We ran r²SCAN on Nb migration by the vacancy mechanism in Ru2Al3 [I4/mmm] (on Al's site, paired with a vacancy of Al) and found that its net Bader charge of the Nb atom in the transition state is 1.00 e, its transition-state niobium magnetic moment is 0 Bohr magnetons, its saddle-point relaxation volume is 0.2 Å³, its closest Nb-Ru contact in the saddle-point configuration is 2.53 angstrom and its closest Nb-Al contact in the saddle-point configuration is 2.69 angstrom.
When a Nb atom (in Cl4Nb; bonded to 4 Cl, and to 2 O of the surface) of reacted NbCl5 (split into Cl4Nb (on Hf and O) and Cl (on Hf)) on bare (-111) surface of monoclinic HfO2 (coverage 0.76 × 10¹⁴ cm⁻²) is calculated with r2SCAN on r2SCAN+rVV10 geometries (remark: other products may be lower; less sure, as electrons probably drifted into a level that the hole pulls down), the net Bader charge of the core-ionized niobium atom, core-hole charge included is 2.28 e and the extra electrons in the adsorbate's Bader volumes with the core hole relative to the ground state (overestimate of charge transfer) is 0.55.
When Nb diffusion by exchange with a vacancy in cubic ruthenium aluminide (RuAl) [Pm-3m, #221] (Al-site substitutional–vacancy pair, vacancy also on the Al site) is calculated with r²SCAN (remark: in the lowest pair an atom of Ru has filled the Al vacancy and left its own site empty), the niobium Bader net charge in the minimum-energy state is 1.32 e, the magnetic moment of Nb in the lowest-energy state is 0.01 Bohr magnetons, the ground-state relaxation volume is 3.9 Å³, the shortest Nb–Ru interatomic distance in the most stable configuration is 2.58 angstrom and the shortest Nb–Al interatomic distance in the most stable configuration is 2.98 angstrom.
We ran r²SCAN on Nb migration by the interstitial mechanism in Ta4N5 [I4/m] and found that its net Bader charge of the Nb atom in the transition state is 1.65 e, its transition-state niobium magnetic moment is 0 Bohr magnetons, its saddle-point relaxation volume is 17.1 Å³, its closest Nb-N contact in the saddle-point configuration is 2.02 angstrom and its closest Nb-Ta contact in the saddle-point configuration is 2.62 angstrom.